Calculated properties

tetragonal FeHf<sub>2</sub>Ga<sub>2</sub> in P4/mbm, #127
functional: DFT-r2SCAN
volume per atom: 17.0 Å3/atom

tetragonal Lu<sub>2</sub>CuO<sub>4</sub> in I4/mmm, #139
functional: PBEsol+SOC
density of states within about 0.2 eV of the Fermi energy: 0.097 states/eV per atom

Cs3H2F in P-3m1
functional: DFT-PBEsol
Poisson's ratio (Voigt–Reuss–Hill average): 0.246
v<sub>L</sub> (polycrystal): 2.536 km s⁻¹
S-wave velocity of the polycrystalline material: 1.471 km s⁻¹
θ<sub>D</sub> from elastic constants: 158.2 K

β-dichromium nitride
functional: DFT-HSE06
density of states within about 0.2 eV of the Fermi energy: 0.601 states/eV per atom

tetragonal Mg<sub>2</sub>PdAl in P4/mmm, #123, uniaxially strained by -3.6% along [100]
functional: LAK
density of states within about 0.2 eV of the Fermi energy: 0.311 states/eV per atom
Fermi velocity averaged over the Fermi surface: 9.682 10⁵ m/s
strain energy: 1.535 meV/atom
σ (uniaxial, tension positive): -0.628 GPa

trigonal TiPt<sub>2</sub>SSe<sub>5</sub> in P3m1, #156, +1% equibiaxial strain in (0001)
functional: r2SCAN+D3(BJ)
strain component in the direction normal to (0001): -1.574 %

Cu5Co2Ni5 in C2/m
functional: DFT-PBEsol
net magnetic moment μ: 0.46 μB/atom

NbV2S5Se in P3m1
functional: r2SCAN+rVV10
density of states within about 0.2 eV of the Fermi energy: 0.488 states/eV per atom
spin polarization near the Fermi level: 63.12 %
largest atomic spin magnetic moment: 1.241 Bohr magnetons

orthorhombic Zn<sub>2</sub>CdSe<sub>3</sub> in Cmc2<sub>1</sub>, #36, fixed Zn<sub>2</sub>CdS<sub>3</sub> cell
functional: DFT-r2SCAN
harmonic average of the effective mass of holes over crystal directions: 0.341 m0

trigonal Hf<sub>2</sub>S<sub>3</sub>Te in P3m1, #156
functional: HSE06+D3(BJ)
volume per atom: 22.9 Å3/atom

orthorhombic barium metaniobate (BaNb<sub>2</sub>O<sub>6</sub>) in Pmma, #51, +0.8% equibiaxial strain in (010)
functional: DFT-PBEsol
harmonic average of the effective mass of holes over crystal directions: 1.993 m0
strain energy: 1.402 meV/atom
mean in-plane normal stress in the tension-positive convention: 2.413 GPa

tetragonal HgInGa<sub>4</sub>Se<sub>8</sub> in P-42m, #111
functional: PET-MAD-S 1.6 (machine-learned potential)
ΔE<sub>f</sub>: -0.63 eV per atom